According to HSE06 on r2SCAN geometries, an In atom (bonded to 5 O; 3.91 Å from the defect) at an O vacancy holding two H (charge +2; as one H on metal and a hydroxyl; the missing O was bonded to 1 In, 2 Ga and 1 Zn; nearest metals Ga at 1.7 Å, Zn at 2.0 Å, In at 2.2 Å, Ga at 2.9 Å and In at 3.8 Å) in a-In–Ga–Zn–O with cation ratio In:Ga:Zn = 2:1:1 (remark: such values missed their lab check, which had only other elements; a learned potential made the glass) has a ¹¹⁵In C_Q of -221 MHz.
At the transition-state theory on r2SCAN+rVV10 level, the reaction O-WCl4* + H2 → O-WHCl3* + HCl (co-reactant's ligand exchange; following O-H* + WCl5 → O-WCl4* + HCl; the grafted W is bonded to one O and one OH of the surface) on α-cristobalite SiO$_{2}$(101) surface with a single-silanol density of 4.9 nm⁻² (1.63 nm² cell) (remark: this method missed its lab check on barriers; the products lie above the transition state) shows a common logarithm of the barrier-crossing frequency per free site, in s⁻¹, from the gas at 1 Torr and 100 °C of -8.9, a common logarithm of the barrier-crossing frequency per free site, in s⁻¹, from the gas at 1 Torr and 200 °C of -6.1, a common logarithm of the barrier-crossing frequency per free site, in s⁻¹, from the gas at 1 Torr and 300 °C of -4.2 and a common logarithm of the barrier-crossing frequency per free site, in s⁻¹, from the gas at 1 Torr and 400 °C of -2.9.
At the HSE06 level, Mg on Zn's site next to a vacancy of In in InGaZnO4 [P2/m] (with its cations ordered, on the In site with 6 O neighbours at a mean 2.19 Å, net spin 1 μB at charge -2 and 0 μB at charge -3) (remark: the same atoms are lower as another defect; the pair isn't bound at some charges; the carrier changes its orbital on the way; from an extrapolated curve; such barriers missed their lab check, and real ones can be far lower) shows a classical hole-capture energy barrier from the crossing of the configuration-coordinate curves, initial charge -3 of 0.06 eV.
According to r2SCAN, an As vacancy with added S near the interface of Al2O3 on cation-terminated In0.5Ga0.5As(001) (2.0 Å into the In0.5Ga0.5As from interface 1, the upper cation-terminated (001) face of In0.5Ga0.5As against Al2O3) (remark: one site in one model; shallow levels aren't counted) has a lowest-energy charge state over the entire In$_{0.5}$Ga$_{0.5}$As bandgap of 1 e.
According to rev-vdW-DF2//r2SCAN+rVV10, the ligand transfer F* + BCl3 → Cl* + BFCl2, which hands Cl to a top Al atom (originally bonded to 5 F; already with 2 Cl in place of as many F) on five-coordinate site of α-AlF$_{3}$(01$\bar{1}$2) (1.92 nm² cell) (remark: not checked against measurements; other bonds change too; the ligand ends on another atom) has an energy of the separated products relative to the separated reactants of -0.32 eV.
At the r2SCAN + T-matrix and Boltzmann transport level, W on Ga's site in wurtzite GaN [P63mc] (charge +1, 2 unpaired electrons, no free-carrier scattering, 1e20 defects/cm³, 300 K, relaxation-time approximation) (remark: this method missed its lab check on dopants that give free carriers; the defect's scattering is probably a little low; leaves out scattering by the defect's spin or reorientation) shows a frequency at which the cumulative κ$_{L}$ reaches 50% of its total of 2.2 THz and a phonon MFP at 50% thermal conductivity accumulation of 160 nm.
At the B3LYP-D4/C-PCM level, the breaking of the Si-O bond in a cluster model of SiO$_{2}$, Si(OH)$_{2}$F-OSi(OH)$_{3}$, on reaction with HF$_{2}$⁻ in the aqueous phase (2 further explicit waters, etchant at 1 mol/L, associative path) (remark: this method missed its lab check) shows a ΔG at 25 °C from the lower to the upper of the two points defining the ωB97M-V barrier of 57.5 kJ mol⁻¹.
At the r2SCAN+rVV10//rev-vdW-DF2 level, the reaction Ta((CH3)3CN)(N(CH3)2)2(NH2)* → Ta((CH3)3CN)(HN(CH3)2)(N(CH3)2)(NH)* on N-terminated ε-TaN(10-11) (remark: the same calculation in rev-vdW-DF2 missed its lab check; the barrier may be far too high, as the path may not begin at the reactant's lowest pose) shows an energy barrier for the surface reaction from the adsorbed initial state of 1.32 eV.
At the r2SCAN+rVV10 level, the band of the Al-N stretch of NH2 bonded to Al (mixed with the motion of the slab's own bonds; rock of NH2 bonded to Al; 4 modes per cell) at the reacting site before the step N-H* + Hf(NMe2)4 → N-Hf(NMe2)3* + HNMe2 on (NH$_{2}$ + H)/AlN(10$\bar{1}$0) at full coverage (one NH$_{2}$ atop each surface Al, one H atop each surface N) (0.9 nm² cell) shows an average length of the bonds undergoing the stretching vibration of 1.829 Å, an axial component of the bond's Cartesian interatomic force constant of 15.4 eV/Å² and a contribution of the assigned motion to the band of 70 %.
According to PBEsol, edge dislocations with b = 1/2⟨110⟩ in Cu (copper) [Fm$\bar{3}$m] (Burgers vector 1/2⟨110⟩, line along ⟨112⟩, glide plane (111), dipole array with cores 22 Å apart) (remark: not checked against measurements; includes a splitting whose width the cell sets) has a dislocation core energy with the core cutoff radius set to b of 0.075 eV/Å.
According to rev-vdW-DF2, the reaction Si2H6* → SiH3SiH2* + H* on Si-terminated PtSi(011) (axes b < a < c) precovered with 5.1 F per nm² (1.58 nm² cell) (remark: not checked against measurements; it may split as it lands) has a reaction energy for separately adsorbed reactants and products of 0.04 eV.
According to transition-state theory on r2SCAN+rVV10, one triplet O2 molecule in ZrSiO$_{4}$ (amorphous) (at one cell's bottleneck, in a ring of 3 Zr, 2 Si and 5 O atoms, centred 1.95 Å from the nearest atom of the undisturbed glass, closest contact O to O 2.35 Å) (remark: not checked against measurements; a learned potential made the glass; bonds of the glass change; the search can miss sites where the gas takes an electron or reacts; uncertain by an order of magnitude or more; a real film may be far more permeable) has a log10 of that cell's dilute-gas permeability in mol/(m s Pa) at 25 °C of -43.6, a log10 of that cell's dilute-gas permeability in mol/(m s Pa) at 200 °C of -33.3, a log10 of that cell's dilute-gas permeability in mol/(m s Pa) at 400 °C of -28.0 and a log10 of that cell's dilute-gas permeability in mol/(m s Pa) at 900 °C of -22.5.
At the r2SCAN molecular dynamics level, the recoil ejection of Zn from the surface of adsorbate-free ZnO(10$\bar{1}$0) (wurtzite) (kick along the outward normal to the Zn atom, which has 3 Zn-O bonds to the surface and lies 0.34 Å below the highest atom, 1.34 nm² cell at 0 K, one trajectory after a recoil of 9.847 eV) shows a spin moment inside the atomic spheres of the zinc at 110.18 fs of 0.15 Bohr magnetons and a spin moment inside the atomic spheres of the zinc at 146.18 fs of 0.09 Bohr magnetons.
According to r2SCAN on HSE06 geometries, the point defect $\mathrm{Se_{C}}$ in cubic diamond (carbon) (charge -1, spin 1/2, about Cs symmetry, nucleus: C with 3 C at 1.51 to 1.52 Å and 1 Se at 1.87 Å, 1.87 Å from the atom with the most spin, the higher in isotropic coupling's size of 2 such) (remark: this charge is never the stable one; probably depends on the cell's size) has a spin-up minus spin-down electron count in the atom's Voronoi cell of 0.087 electrons.
At the r2SCAN on r2SCAN+rVV10 geometries level, a Cl atom (bonded to B; Cl-B 1.90 Å; one of 2 alike) of intact adsorbed BCl3 on clean GaAs(110) surface (coverage 0.74 per nm²) shows a ground-state q$_{Bader}$(Cl) of -0.68 e, a Q$_{Bader}$ of Cl (final state, incl. core-hole charge) of -0.02 e and a Bader electron gain ΔN of the adsorbate in response to core ionization (overestimates the transferred charge) of 0.36.
At the DD-PBE0 on r2SCAN geometries level, Ru_i in amorphous Y$_{2}$O$_{3}$ (charge 0, mean over cells' lowest sites) (remark: not checked against measurements; a learned potential made the glass; the glass settled further in some cells) shows a solution energy referenced to the isolated Ru atom of -2.35 eV.
According to RPBE//rev-vdW-DF2, the reaction AlH3(N(CH3)3)* → AlH2(N(CH3)3)* + H* on Al/Ir-terminated IrAl(110) precovered with 6.8 Cl per nm² (1.02 nm² cell) (remark: the saddle has no imaginary mode on a rigid slab; any barrier to entering the layer is left out) has an E$_{a}$,app (from the gas-phase reactant) of -1.80 eV.
At the RPBE//rev-vdW-DF2 level, CH$_{3}$CH(CH$_{3}$)OH(ads) on Rh(111) with an initial EtCp coverage of 1.9 per nm² (1.57 nm² cell) (remark: the same calculation in rev-vdW-DF2 missed its lab check on clean surfaces) shows an adsorbate binding energy (negative = attractive) of 0.06 eV.
According to TASK, O interstitial near the amorphous Al$_{2}$O$_{3}$/amorphous InGa$_{3}$Zn$_{2}$O$_{8}$ interface (5.8 Å into the amorphous InGa3Zn2O8 from interface 1, bonded to 1 O at charge +2, bonded to 1 Ga + 2 In + 1 Zn at charge -2) (remark: one site in one model; the defect moves or rebonds away from this site; the same calculation in HSE06 missed its lab check) has a spacing of the (q/q−1) and (q+1/q) charge transition levels, U_eff = ε(q/q−1) − ε(q+1/q), at q = +1 of -0.02 eV.
According to r2SCAN ΔSCF on r2SCAN+rVV10 geometries, an O atom (bonded to N, and to Si of the surface) of intact adsorbed N2O on bare β-Si3N4(0001) (coverage 0.67 per nm²) (remark: not checked against measurements; the surface is metastable, as it has a lower form) has an initial-state term of ΔE$_{B}$(O 1s) relative to O attached to N in N$_{2}$O gas of -0.29 eV.
At the r2SCAN+rVV10 level, one N2 molecule in GeSe (amorphous) (at one cell's lowest site, centred 3.33 Å from the nearest atom of the undisturbed glass, closest contact N to Ge 3.27 Å) (remark: not checked against measurements; a learned potential made the glass) shows an insertion energy (from the gas phase, negative when bound) of -0.26 eV and a change in zero-point energy on dissolution of 0.03 eV.
According to HISS, a Si dangling bond (backed by two O and one Si) with added S near the interface of SiO2 on Si(001) (model 2) (0.9 Å into the amorphous SiO2 from interface 1) (remark: one site in one model; shallow levels aren't counted; a lower structure may be missing; the passivant also bonds to other atoms; includes a wider rearrangement of the stack; its rebonding leaves an atom further out short of a bond) has a stable charge state at the Si VBM of 0.00 e and an equilibrium defect charge for the Fermi level at E$_{C}$ of Si of -1 e.
According to r2SCAN, Be_i at the B-terminated core of the 90° Shockley partial in BAs (boron arsenide) [F$\bar{4}$3m] (Burgers vector 1/6⟨112⟩, line along ⟨110⟩, glide plane (111), core structure: glide set, with the double-period reconstruction, one defect per 13.5 Å of line) (remark: this method missed its lab check in Si; includes the potential of a charged line, which depends on the cell) has a defect–dislocation binding energy at E$_{F}$ = E$_{V}$ + 0.11 eV, positive for attraction of 1.71 eV and a defect–dislocation binding energy at E$_{F}$ = E$_{V}$ + 0.54 eV, positive for attraction of 1.71 eV.
At the r2SCAN level, a free-standing 3.9 nm thick (100) film of PtAl [P213] (32 atomic layers, both faces Al/Pt-terminated and cut 0.92 Å above the next Al/Pt layer, 300 K, current along the more conductive in-plane <100> axis, by projection on atomic spheres) shows a proportion of the total ballistic conductance G$_{bal}$ on the Al and Pt atoms of plane 1 from the top of 5.2 %, a proportion of the total ballistic conductance G$_{bal}$ on the Al and Pt atoms of plane 2 from the top of 5.2 %, a proportion of the total ballistic conductance G$_{bal}$ on the Al and Pt atoms of plane 3 from the top of 2.8 %, a proportion of the total ballistic conductance G$_{bal}$ on the Al and Pt atoms of plane 4 from the top of 3.4 %, a proportion of the total ballistic conductance G$_{bal}$ on the Al and Pt atoms of plane 5 from the top of 2.3 % and a proportion of the total ballistic conductance G$_{bal}$ on the Al and Pt atoms of plane 6 from the top of 2.5 %.
According to rev-vdW-DF2, solid Tl(acac) (molecular crystal, space group Iba2, 4 formula units per primitive cell) has a mass density of 3.240 g cm⁻³, a minimum lattice parameter, min(a, b, c) of 5.473 Å, a second-largest lattice constant of 11.028 Å, a maximum cell length of 20.618 Å and a lowest optical phonon frequency at Γ of 25 cm⁻¹.
According to r2SCAN + defect scattering theory, interstitial C next to a vacancy of Al in Al3Sc [Pm-3m] (remark: not checked against measurements) has a residual resistivity per atomic percent in the dilute limit of 17.9 μΩ cm per at.%.
At the r2SCAN-D4/SMD//B3LYP-D4 with no outer waters level, the aqueous conversion of [Mn(CH2N5)(OH)(H2O)4] (distorted octahedral, sextet, ligand bound by 1 ring N) to [Mn(CH2N5)(OH)(H2O)2] (tetrahedral, sextet, ligand bound by 1 ring N) (balanced by liquid water; ligand, in any protonation state: 5-aminotetrazolate) (remark: not checked against measurements) shows a ΔG°(25 °C) of 2.7 kJ mol⁻¹.
According to G0W0@ωB97X-D3(BJ)//ωB97X-D3(BJ), gaseous Mn(EtCp)2 (name: bis(ethylcyclopentadienyl)manganese) (remark: not checked against measurements; a ground state's spin is unsure) has an ionization energy of occupied level 7, counted from the highest, degenerate levels grouped of 8.7 eV, an ionization energy of occupied level 8, counted from the highest, degenerate levels grouped of 8.8 eV, an ionization energy of occupied level 9, counted from the highest, degenerate levels grouped of 9.0 eV, an ionization energy of occupied level 10, counted from the highest, degenerate levels grouped of 12.1 eV, an ionization energy of occupied level 11, counted from the highest, degenerate levels grouped of 12.4 eV and an ionization energy of occupied level 12, counted from the highest, degenerate levels grouped of 12.9 eV.
At the r2SCAN level, an O atom (bonded to 3 Ga; 2.67 Å from the defect) at an O vacancy holding one H (charge +1; as H on metal; the missing O was bonded to 3 Ga; nearest metals Ga at 1.9 Å, Ga at 2.1 Å, Ga at 2.1 Å, Ga at 3.0 Å and Ga at 3.2 Å) in a-Ga$_{2}$O$_{3}$ (remark: not checked against measurements; a learned potential made the glass; without the cell's charged background, about 0.2 eV higher per unit of positive charge; with the core hole its sign may differ) shows an O 1s BE shift (initial state only) vs. mean O BE of the defect-free film of -0.22 eV and an initial-state oxygen 1s core-electron binding energy minus that of the same atom without the defect of 0.09 eV.
According to PBEsol, the step running along the [$\bar{1}$11] direction on the (211) facet of W (tungsten) [Im$\bar{3}$m] (unreconstructed, one layer high, from the vicinal (312) surface with terraces 6.7 Å wide) has a reduction in step energy per period due to relaxation of -73 meV, a number of extra broken bonds per step period relative to the terraces (3.28 Å cutoff) of 0.00, a step-edge repeat length of 2.73 Å and a h$_{step}$ of 1.29 Å.
According to ωB97M-V/SMD//B3LYP-D4, the second transition state in the aqueous oxidation of the Si-H bond of Si(GeH3)3-H (a cluster model of SiGe) by H2O2 with NH3 (3 further explicit waters, etchant at 1 mol/L, its parts already together, multistep oxidation; at this point: H-O forms, Si-H breaks, O-O breaks and H transfer) (remark: probably too high, as this functional overestimates saddles with a long O-O bond) has a Si(central)–H(leaving) Wiberg index of 0.59, a q$_{IAO}$(central Si) of 0.51 e and a leaving-hydrogen IAO charge of -0.08 e.
At the PBE0-D3(BJ)/SMD//B3LYP-D4 level, the wet chemical oxidation of the Ge-Se bond in GeSe (cluster model GeH$_{2}$(OH)-SeGeH$_{3}$) by aqueous H$_{2}$O$_{2}$ (3 further explicit waters, etchant at 1 mol/L, an alternative to the lowest path found, multistep oxidation) (remark: this method missed its lab check) shows a Gibbs free energy barrier at 25 °C (largest rise from the reactants or any preceding minimum) of 116.8 kJ mol⁻¹.